Computed values

At the PBEsol level, zirconium orthogermanate [P4/nbm, #125] (remark: doubtful: the cell and its end members may not have kept one structure) shows an energy of mixing from GeO2 and ZrO2 in the Pbcn structure of -20.02 meV/atom.